Computed values

When SrCaZr2O6 (P4/mmm) (with the lattice vectors of SrCaTi2O6) is calculated with GGA-PBE, the average nearest-neighbor distance ⟨d_NN⟩ is 2.117 angstrom and the mean bond length between the Zr site and its 6 nearest neighbours is 1.957 angstrom.